DFT results

- WTi₅C₃ (P3m1): DFT (LDA) (remark: doubtful: it includes the strain energy of another functional's geometry) formation energy per atom -0.6 eV per atom
- LaSc5O9 (Cm), -1.6% uniaxial strain along [010]: SevenNet-l3i5 (machine-learned potential) strain energy 1.903 meV/atom, uniaxial stress (tension positive) -3.150 GPa
- CoBaSO (P2₁/m): r2SCAN+rVV10 (remark: doubtful: it includes the strain energy of another functional's geometry) formation energy per atom -1.9 eV per atom
- ordered Zn₀.₅Cd₀.₅Se₀.₇₅Te₀.₂₅ (Pm): DFT-PBEsol (remark: without LO-TO splitting) highest-frequency Γ mode without LO–TO splitting 203 cm^-1
- AlZnMg₆ (Amm2): DFT-PBEsol room-temperature resistivity 10 micro-ohm cm
- ZnPdHfSi₂ (I-4m2): DFT (r2SCAN) formation energy per atom -0.5 eV per atom
- Ag₃Ru₃MoTa (P-6m2): DFT-PBEsol lowest zone-centre optic mode frequency (negative when imaginary) -68.26 cm^-1
- ZrTiPt (P4/nmm): HSE03 atomic volume 18 A^3/atom